Computed values

Q: What does HISS give for a free-standing 2D crystal of Zr2Sn3S5Se5 (Cm) (2 layers)?
A: The electron affinity is 5.87 eV.

Task: estimate the PBEsol result for a neutral Ba-site vacancy (4-fold site) in Ba5SbP2 (Fmmm) (32-atom cell, from the pure elements).
Answer: formation energy 0.91 eV